Task: estimate the r²SCAN+rVV10, for the best-conducting or the mean polarisation result for tetragonal ZrPd2 (I4/mmm) (remark: above a zero of ε1 at 1.64 eV that is too damped to count).
Answer: first plasmon energy Ep (best-conducting or mean polarisation) 10.76 eV

Task: estimate the r²SCAN, for the best-conducting or the mean polarisation result for 1T-PdS2 (P-3m1) (remark: above a zero of ε1 at 0.39 eV that is too damped to count).
Answer: first plasmon energy Ep (best-conducting or mean polarisation) 5.95 eV

Task: estimate the r²SCAN, for the best-conducting or the mean polarisation result for Heusler Fe2MnSi (remark: above a zero of ε1 at 1.01 eV that is too damped to count).
Answer: first plasmon energy Ep (best-conducting or mean polarisation) 21.92 eV

Task: estimate the r²SCAN, for the best-conducting or the mean polarisation result for Ta3WTe2S6 (Imm2) (remark: above a zero of ε1 at 0.95 eV that is too damped to count).
Answer: first plasmon energy Ep (best-conducting or mean polarisation) 21.35 eV

Task: estimate the r²SCAN, for the best-conducting or the mean polarisation result for rhombohedral Sc2AsTe (R-3m).
Answer: first plasmon energy Ep (best-conducting or mean polarisation) 1.13 eV

Q: What does r²SCAN, for the best-conducting or the mean polarisation give for hexagonal Hf2Sn (P63/mmc) (remark: above a zero of ε1 at 1.98 eV that is too damped to count)?
A: The first plasmon energy Ep (best-conducting or mean polarisation) is 16.55 eV.

Q: What does r²SCAN, for the best-conducting or the mean polarisation give for cubic Tb4Zn3Al (Im-3m) (remark: above a zero of ε1 at 0.84 eV that is too damped to count)?
A: The first plasmon energy Ep (best-conducting or mean polarisation) is 13.02 eV.

Task: estimate the r²SCAN+rVV10, for the best-conducting or the mean polarisation result for rhombohedral Au12HgSn6 (R-3).
Answer: first plasmon energy Ep (best-conducting or mean polarisation) 10.85 eV

Q: What does r²SCAN, for the best-conducting or the mean polarisation give for Nd2RhAg (P21/m) (remark: above a zero of ε1 at 1.68 eV that is too damped to count)?
A: The first plasmon energy Ep (best-conducting or mean polarisation) is 11.64 eV.

Q: What does r²SCAN, for the best-conducting or the mean polarisation give for trigonal TiTaN (P3m1) (remark: above a zero of ε1 at 0.58 eV that is too damped to count)?
A: The first plasmon energy Ep (best-conducting or mean polarisation) is 11.31 eV.

Q: What does r²SCAN, for the best-conducting or the mean polarisation give for tetragonal Nb4NiSi (P4/mcc) (remark: above a zero of ε1 at 0.63 eV that is too damped to count)?
A: The first plasmon energy Ep (best-conducting or mean polarisation) is 19.63 eV.

Q: What does r²SCAN, for the best-conducting or the mean polarisation give for orthorhombic Tm6Ni2Ge (Immm)?
A: The first plasmon energy Ep (best-conducting or mean polarisation) is 14.23 eV.